r2SCAN on HSE06 geometries run on monoclinic HfO2 (P21/c), Nb on Hf's site next to interstitial F, charge -1, spin 1/2, about C1 symmetry, nucleus: F with 2 Hf at 2.14 to 2.25 Å, 4 O at 2.26 to 2.46 Å and 1 Nb at 2.50 Å, part of the defect, 2.5 Å from the atom with the most spin finished: net unpaired spin inside the atomic Voronoi polyhedron = 0.011 electrons